Simulation summary

Pt2Co7Fe5 (C2/m), Pt_Fe× defect (next to 8 Co), supercell size: 28 atoms, reference: pure elements by r²SCAN => defect formation energy 0.54 eV
TaLaN2O (P2_1/m), (010) face, 5.8 Å slab by TM => electron affinity 2.03 eV
Nb7Ta (I4/mmm), (100) face, 9.2 Å slab by r²SCAN => DOS within ~0.2 eV of EF 1.301 states/eV per atom
SnSb2Te4 (R-3m), Ta_Sn defect, 1/4 substitution by r2SCAN+rVV10 => calculated energy gap between occupied and unoccupied states 0.000 eV